DFT results

WAs (space group P63/mmc) by AM05 → computed band-gap energy 0.00 eV